Computed values

According to HSE06, Hf substituting for Mg (Hf_Mg) in MgO (Fm3̄m) (most favourable atomic arrangement for each defect charge) (remark: the supercell may bias an open shell's anisotropy; not checked against measurements) has a transition level above the valence band top at a hydrostatic volume change of -1.5% (+1/0) of 6.378 eV, a transition level above the valence band top at a hydrostatic volume change of +1.5% (+1/0) of 6.342 eV, a transition level above the valence band top at -2% biaxial strain in the (001) plane in the most favourable orientation (+1/0) of 6.310 eV, a transition level above the valence band top at -1% strain under uniaxial stress along [110] in the most favourable orientation (+1/0) of 6.313 eV and a transition level above the valence band top at +1% strain under uniaxial stress along [110] in the most favourable orientation (+1/0) of 6.285 eV. At the HSE06 level, Al on Ga's site next to interstitial O in InGaZnO4 (P2/m) (with its cations ordered, in its lowest form at each charge) (remark: the supercell may bias an open shell's anisotropy; not checked against measurements) shows a transition level above the valence band top at a hydrostatic volume change of -1.5% (+1/0) of 0.735 eV, a transition level above the valence band top at a hydrostatic volume change of +1.5% (+1/0) of 0.865 eV, a transition level above the valence band top at -2% biaxial strain in the (001) plane (+1/0) of 1.034 eV, a transition level above the valence band top at +2% biaxial strain in the (001) plane (+1/0) of 0.595 eV, a transition level above the valence band top at -1% strain under uniaxial stress along [100] (+1/0) of 0.837 eV and a transition level above the valence band top at +1% strain under uniaxial stress along [100] (+1/0) of 0.763 eV. According to HSE06, a N–H defect pair (N_O–Hᵢ) in β-Ga₂O₃ (most favourable atomic arrangement for each defect charge) (remark: the pair may not be bound; not checked against measurements) has a transition level above the valence band top at a hydrostatic volume change of -1.5% (+2/0) of 1.159 eV, a transition level above the valence band top at a hydrostatic volume change of +1.5% (+2/0) of 1.205 eV, a transition level above the valence band top at +2% biaxial strain in the (001) plane (+2/0) of 1.284 eV, a transition level above the valence band top at -1% strain under uniaxial stress along [100] (+2/0) of 1.122 eV and a transition level above the valence band top at +1% strain under uniaxial stress along [100] (+2/0) of 1.239 eV. At the HSE06 level, Ti substituting for In (Ti_In) in zinc-blende InP (most favourable atomic arrangement for each defect charge) shows a transition level above the valence band top at a hydrostatic volume change of -1.5% (+1/0) of 0.600 eV, a transition level above the valence band top at a hydrostatic volume change of +1.5% (+1/0) of 0.586 eV, a transition level above the valence band top at -2% biaxial strain in the (001) plane in the most favourable orientation (+1/0) of 0.498 eV, a transition level above the valence band top at +2% biaxial strain in the (001) plane in the most favourable orientation (+1/0) of 0.439 eV, a transition level above the valence band top at -1% strain under uniaxial stress along [110] in the most favourable orientation (+1/0) of 0.536 eV and a transition level above the valence band top at +1% strain under uniaxial stress along [110] in the most favourable orientation (+1/0) of 0.555 eV.